{"compound": "interstitial oxygen near the interface of SiO₂ on Si₃N₄", "system": "3.0 Å into the amorphous SiO2 from interface 1, bonded to 2 Si at charge 0, bonded to 2 Si at charge -2", "method": "DFT-r2SCAN", "remark": "one site in one model; shallow levels aren't counted; the defect moves or rebonds away from this site; its depth differs with its charge", "stable charge with the Fermi level at the VBM of amorphous Si3N4 [e]": 0.00, "stable charge with the Fermi level at the CBM of amorphous Si3N4 [e]": -2}